Simulation summary

Within DFT-r2SCAN, tetragonal NbWO5 (I4mm, #107) (at the lattice parameters of ZrWO5) is found to have a D(E) averaged from about 0.2 eV below to about 0.2 eV above EF of 0.294 states/eV per atom.